Computed values

Calculations on tetragonal dimolybdenum nitride with MS2 yield a spin contribution to the Mo magnetic moment of 0.00 Bohr magnetons.
With RPBE, we obtain for molybdenum tribromide (MoBr3) (space group Pmmn, no. 59) (remark: it relaxed far from the starting structure) a spin contribution to the Mo magnetic moment of 1.72 Bohr magnetons.
With vdW-DF3-opt2, we obtain for molybdenum pentafluoride (MoF5) (space group C2/m, no. 12) a spin contribution to the Mo magnetic moment of 0.43 Bohr magnetons.
With PBE, we obtain for molybdenum oxydichloride (MoOCl2) (space group C2/m, no. 12) a spin contribution to the Mo magnetic moment of 0.00 Bohr magnetons.
Calculations on monoclinic MoO2 (space group P21/c) with vdW-DF2 yield a spin contribution to the Mo magnetic moment of 0.00 Bohr magnetons.
With OFR2, we obtain for molybdenum diiodide (MoI2) (space group Cmce, no. 64) a spin contribution to the Mo magnetic moment of 0.00 Bohr magnetons.
Calculations on Mo2S3 (space group P21/m) with revPBE+D3 yield a spin contribution to the Mo magnetic moment of 0.00 Bohr magnetons.
Calculations on Mo3Sb7 (space group Im-3m) with PBE+D3 yield a spin contribution to the Mo magnetic moment of 0.00 Bohr magnetons.
Calculations on delta-molybdenum mononitride (space group P6_3mc, no. 186) with BEEF-vdW yield a spin contribution to the Mo magnetic moment of 0.00 Bohr magnetons.
With r²SCAN+rVV10, we obtain for red bronze KMo3O9 (space group C2/m) a spin contribution to the Mo magnetic moment of 0.00 Bohr magnetons.
Calculations on Mo5Ge3 (space group P6_3/mcm, no. 193) with rev-vdW-DF2 yield a spin contribution to the Mo magnetic moment of 0.00 Bohr magnetons.